Crystal & Space group & Case & Theory & Density of states within about 0.2 eV of the Fermi level [states/eV per atom] \\
\hline
TaRhP & Pnma & (001) surface, 3.6 Å film & DFT (r2SCAN) & 0.745 \\